Calculated properties

At the LDA level, the polar o-phase of Hf0.5Zr0.5O2 (Pca2₁) (Hf16Zr16O64 SQS (one configuration), (111) film strained biaxially by +1%, collective polarization reversal, o-t-o path) (remark: not checked against measurements) shows a barrier height for polarization switching of 53.4 meV per formula unit and a Ps = ΔP/2 along the c axis of 54.4 μC cm⁻².
According to r²SCAN+rVV10, polar orthorhombic HfO2 (space group 29) with a cation-site Ce fraction of 12.5% (zero external stress, single Hf28Ce4O64 SQS cell, lowest-lying free (unconstrained) switching path found, 32-f.u. cell) (remark: not checked against measurements; its saddle is one of uniform reversal) has a barrier height for polarization switching of 57.8 meV per formula unit.
At the HSE06 on r²SCAN+rVV10 geometries level, La- and Ta-codoped o-ZrO2 (Pca2₁), La at 6.25% and Ta at 6.25% of the cation sublattice (mechanically free, single SQS configuration Zr28La2Ta2O64, uniform polarization flip, spacer layers turn polar and polar layers turn into spacers) (remark: not checked against measurements) shows a barrier height for polarization switching of 27.3 meV per formula unit.
According to r²SCAN, cation–anion codoped Pca2₁ ZrO2 (Ga on 12.5% of cation sites, F on 6.25% of anion sites) (unstressed, one Zr28Ga4O60F4 SQS, uniform polarization inversion, SA-type oxygen displacement across the cation planes, Pbcm structure on the path) (remark: not checked against measurements) has a barrier height for polarization switching of 148.8 meV per formula unit, an energy of the switched state referenced to the as-built state, dopants staying on the same sites of 15.7 meV per formula unit and a Ps = ΔP/2 along the c axis of 77.5 μC cm⁻².